Computed values

FeB-type YbCu / r²SCAN+rVV10 / density 9.33 g/cm³ / energy above competing phases -23 meV/atom / cohesive energy 3.41 eV/atom / states at Fermi level 0.81 per eV per atom
Pd2Cu2H (P4/mmm) / DFT-r2SCAN (remark: with most of the surface rearranged) / share of the equilibrium shape on {001} 0.4 %